Calculated properties

| formula | space group | functional | formation energy per atom [eV/atom] |
|---|---|---|---|
| YTcRu | Amm2 | DFT (r2SCAN) | -0.28 |
| LiTi$_2$O$_4$ | Imm2 | DFT (r2SCAN) | -3.05 |